Simulation summary

At the r²SCAN molecular dynamics level, one impact of a neutral 8 eV He atom on clean W(100) (incident along the normal, on a line that passes 1.87 Å from W at the top and 1.94 Å from W at the top, slab at 0 K, depths below the host's highest atom, negative above it) (remark: one trajectory, not a mean) shows a slab KE at t = 88.5 fs of 0.21 eV.